Simulation summary

Crystal; Symmetry; Method; Remark; Mixing energy relative to TaC and ZrC in the Fm-3m structure [meV per atom]
ZrTa3C4 (zirconium tantalum carbide); Pm-3m, #221; RPBE; doubtful: it includes the strain energy of another functional's geometry; -3.681
ZrTa2C3 (zirconium tantalum carbide); Immm, #71; PET-OMAD-S (machine-learned potential); -; -52.10